1. HfZrTeSe in Pm, 2 + 2 superlattice: PBEsol formation energy -1.0 eV per atom
2. Ni<sub>2</sub>CuSn in Amm2: TM (remark: doubtful: it includes the strain energy of another functional's geometry) formation energy -0.2 eV per atom
3. TaMoIr<sub>4</sub>Co<sub>2</sub> in C2, 2 + 2 superlattice: r2SCAN formation energy -0.3 eV per atom
4. MgCdTe<sub>2</sub> in C2/m: AM05 (remark: doubtful: it includes the strain energy of another functional's geometry) formation energy -0.5 eV per atom
5. AgCuCoSn in Pmmm: SevenNet-0 (machine-learned potential) (remark: doubtful: it relaxed to a cell whose proportions differ from the given one's by over 8%) formation energy 0.1 eV per atom
6. Zr<sub>8</sub>NiPtGa<sub>2</sub> in P422: r2SCAN formation energy -0.5 eV per atom
7. BaCa2Zn2In2 in R-3m: rev-vdW-DF2 (remark: doubtful: it includes the strain energy of another functional's geometry) formation energy -0.4 eV per atom
8. YIrAs in I4<sub>1</sub>md: MS0 formation energy -1.0 eV per atom
9. A15 trimolybdenum silicide: r²SCAN+D3(BJ)-ATM+SOC formation energy -0.3 eV per atom [measured: formation enthalpy -125.2 kJ/mol (single crystal, 298 K)]
10. MoTaO<sub>4</sub> in P2/m: LDA (remark: doubtful: it includes the strain energy of another functional's geometry) formation energy -2.3 eV per atom
11. Na<sub>2</sub>NiCuAs<sub>2</sub> in P-6m2: r²SCAN+rVV10 formation energy -0.3 eV per atom
12. CaCoSi in P4/nmm: HSE06 (remark: doubtful: it includes the strain energy of another functional's geometry) formation energy -0.3 eV per atom
13. MoNi<sub>3</sub>Cu<sub>4</sub> in P-4m2: BLYP (remark: doubtful: it includes the strain energy of another functional's geometry) formation energy 0.2 eV per atom
14. CdSSe<sub>2</sub> in C2/m: PBEsol formation energy -0.1 eV per atom
15. Eu<sub>2</sub>Ir<sub>3</sub>Pt in R-3m: PBEsol formation energy -0.7 eV per atom
16. In<sub>2</sub>AlGaSe<sub>6</sub> in R3m, 1 + 1 superlattice: r2SCAN (remark: doubtful: it includes the strain energy of another functional's geometry) formation energy -0.7 eV per atom
17. Mg3Cd3SeSTe4 in Cm, 2/2 superlattice: r2SCAN formation energy -0.9 eV per atom
18. CsKCAs<sub>2</sub> in C2/m, 2 + 2 superlattice: r²SCAN+D3(BJ) formation energy -0.1 eV per atom
19. Li4ReWS6 in R32, 2 + 2 superlattice: PET-OMat-S (machine-learned potential) formation energy -0.8 eV per atom
20. NiAs-type aluminum monophosphide in P6<sub>3</sub>/mmc: LAK formation energy -0.4 eV per atom [measured: AlP (zinc blende, F-43m): formation enthalpy -167 kJ/mol (298 K)]
21. SmInTe<sub>2</sub> in R-3m: PET-OMat-S (machine-learned potential) formation energy -1.0 eV per atom
22. TaCoNiAl in F-43m, 1 + 1 superlattice: PBEsol formation energy -0.4 eV per atom
23. Ru<sub>2</sub>Co<sub>2</sub>Cu<sub>2</sub>AlGa in P4mm, 1 + 1 superlattice: HSE06 (remark: doubtful) formation energy -0.1 eV per atom
24. Zr<sub>2</sub>SnPt in C2/m, 4 + 4 superlattice: HSE06 (remark: doubtful: it includes the strain energy of another functional's geometry) formation energy -0.8 eV per atom